First-principles data

crystal, space group, functional, remark, result
MgTiIrIn, F-43m, SCAN+rVV10, -, hole mass (harmonic mean over directions) 0.663 m_e
Sr6SeSTe4, C2/m, rMS-RPBEl, -, hole mass (harmonic mean over directions) 0.441 m_e
Cs2PdO2, Cmc21, r2SCAN+D3(BJ)-ATM, -, hole mass (harmonic mean over directions) 2.094 m_e
B6AsN5, P31m, GLLB-SC, -, hole mass (harmonic mean over directions) 0.731 m_e
Ca2MgCdO4, Cmmm, r2SCAN+D3(BJ)-ATM, doubtful, hole mass (harmonic mean over directions) 1.100 m_e
GaBP2, P3m1, DFT (LDA), -, hole mass (harmonic mean over directions) 0.313 m_e
BaHfV2O8, P-3m1, DFT (r2SCAN), doubtful, hole mass (harmonic mean over directions) 2.141 m_e
CsKLa2O4, P-6m2, DFT (r2SCAN), doubtful, hole mass (harmonic mean over directions) 1.780 m_e
MgBe4CdTe6, P3, optPBE-vdW, -, hole mass (harmonic mean over directions) 0.377 m_e; energy of mixing from Be5CdTe6 and Mg5CdTe6 in the P31m structure 40.50 meV/atom
Li2GaVO4, I-4, HSEsol, doubtful, hole mass (harmonic mean over directions) 9.000 m_e
Mg2CdZnSeS3, Cm, vdW-DF-C09, doubtful, hole mass (harmonic mean over directions) 0.547 m_e
CaSiN2, I-42d, DFT (PBEsol), -, hole mass (harmonic mean over directions) 1.271 m_e; shear modulus (Hill average) 77.68 GPa; Young's modulus (Hill average) 197.3 GPa; elastic constant C11 347.1 GPa; elastic constant C12 72.52 GPa
Cu4ZrTe4, I-42m, DFT (r2SCAN), -, hole mass (harmonic mean over directions) 0.630 m_e
Cs2HfCl4Br2, I4/mmm, r2SCAN+D3(BJ)-ATM, doubtful, hole mass (harmonic mean over directions) 1.481 m_e
Mg2HgP2, P3m1, DFT (r2SCAN), -, hole mass (harmonic mean over directions) 0.501 m_e
LiNbPtZn, F-43m, rSCAN, -, hole mass (harmonic mean over directions) 0.235 m_e
Zn6MgS6Se, R3m, DFT (r2SCAN), -, hole mass (harmonic mean over directions) 0.453 m_e
Cs2ThI4Br2, C2/m, DFT (r2SCAN), -, hole mass (harmonic mean over directions) 1.496 m_e; highest zone-centre vibration of the computed cell 190.6 cm⁻¹; energy of mixing from Cs2ThI6 and Cs2ThBr6 in the P-3m1 structure 1.442 meV/atom
CaMgC3, Pmn21, PBEsol+D3(BJ), -, hole mass (harmonic mean over directions) 1.216 m_e
KNaCu2Se2, P-3m1, WC, doubtful: the gap is so narrow that the bands may be inverted, hole mass (harmonic mean over directions) 0.123 m_e
Na2CdThTe4, P2/m, MS0, doubtful, hole mass (harmonic mean over directions) 0.663 m_e
TiPdGe, F-43m, DFT (PBEsol), -, hole mass (harmonic mean over directions) 0.836 m_e; shear modulus (Hill average) 54.70 GPa; Young's modulus (Hill average) 146.3 GPa; elastic constant C11 193.5 GPa; elastic constant C12 127.7 GPa
SiBiTe3, P-31m, DFT (LDA), -, hole mass (harmonic mean over directions) 0.283 m_e; shear modulus (Hill average) 14.13 GPa; Young's modulus (Hill average) 36.00 GPa; elastic constant C11 65.35 GPa; elastic constant C12 22.61 GPa
Ce2N2S, P-3m1, WC, doubtful, hole mass (harmonic mean over directions) 1.184 m_e
Cs2NaInI4, P2/m, MVS, doubtful, hole mass (harmonic mean over directions) 1.157 m_e
In4AlN5, R3m, DFT (r2SCAN), -, hole mass (harmonic mean over directions) 0.132 m_e
Cd2HgMg2S5, R3m, GAM, -, hole mass (harmonic mean over directions) 0.540 m_e
LaTeCl, P6_3mc, rev-vdW-DF2, -, hole mass (harmonic mean over directions) 1.463 m_e; shear modulus (Hill average) 16.81 GPa; Young's modulus (Hill average) 44.59 GPa; elastic constant C11 61.49 GPa; elastic constant C12 31.59 GPa
RbKO2, C2/c, SCAN, doubtful, hole mass (harmonic mean over directions) 8.047 m_e
Al3GaS3Se3, R3, DFT (r2SCAN), -, hole mass (harmonic mean over directions) 0.846 m_e; shear modulus (Hill average) 45.71 GPa; Young's modulus (Hill average) 117.4 GPa; elastic constant C11 160.5 GPa; elastic constant C12 66.02 GPa
InCu2PSe4, I-42m, DFT (r2SCAN), doubtful: the gap is so narrow that the bands may be inverted, hole mass (harmonic mean over directions) 1.960 m_e
KCd2InSe2S2, Fmm2, DFT (r2SCAN), -, hole mass (harmonic mean over directions) 0.548 m_e